We ran r2SCAN+rVV10 on PbTiO₃ (perovskite) ((111) film at +2% biaxial strain, space group Cm, pseudocubic axes a ≤ b ≤ c) (remark: this method missed its lab check; the cell is polar, so this may be a frozen ferroelectric's response; r2SCAN+rVV10 missed a lab check of how strain shifts anatase's soft mode) and found that its soft-mode frequency along a is 54 cm-1, its soft-mode frequency along b is 54 cm-1, its soft-mode frequency along c is 78 cm-1, its soft-mode share of the ionic permittivity along a is 0.61, its soft-mode share of the ionic permittivity along b is 0.61 and its soft-mode share of the ionic permittivity along c is 0.45.
We ran DFT (LDA) on a (001) TiO₂/HfO₂ SL (anatase) (5 and 1 cation planes in turn, stress-free, space group C2221, the ideal anatase cell's axes a ≤ b) (remark: the same calculation in r2SCAN+rVV10 missed its lab check; functionals disagree on whether it's polar) and found that its soft-mode frequency along a is 73 cm-1, its soft-mode frequency along b is 73 cm-1, its soft-mode frequency along c is 355 cm-1, its soft-mode share of the ionic permittivity along a is 0.17, its soft-mode share of the ionic permittivity along b is 0.17 and its soft-mode share of the ionic permittivity along c is 0.42.
When anatase TiO2 with 1 In for Ti and 1 F for O in 16 formula units (lowest arrangement found, stress-free, space group Pmm2, the ideal anatase cell's axes a ≤ b) is calculated with r2SCAN+rVV10 (remark: this method missed its lab check; the cell is polar, so this may be a frozen ferroelectric's response), the soft-mode frequency along a is 247 cm-1, the soft-mode frequency along b is 48 cm-1, the soft-mode frequency along c is 294 cm-1, the soft-mode share of the ionic permittivity along a is 0.61, the soft-mode share of the ionic permittivity along b is 0.29 and the soft-mode share of the ionic permittivity along c is 0.11.
When (Er, H) co-doped rutile TiO₂ (1 Ti-site Er and 1 interstitial H in 16 f.u.) (lowest arrangement found, stress-free, space group P1, the ideal rutile cell's axes a ≤ b) is calculated with DFT-PBEsol (remark: the same calculation in r2SCAN+rVV10 missed its lab check; the rutile cell can't hold a distortion that may lower it; the cell is polar, so this may be a frozen ferroelectric's response; undoped rutile TiO2 comes out much too soft), the soft-mode frequency along a is 39 cm-1, the soft-mode frequency along b is 48 cm-1, the soft-mode frequency along c is 63 cm-1, the soft-mode share of the ionic permittivity along a is 0.16, the soft-mode share of the ionic permittivity along b is 0.37 and the soft-mode share of the ionic permittivity along c is 0.30.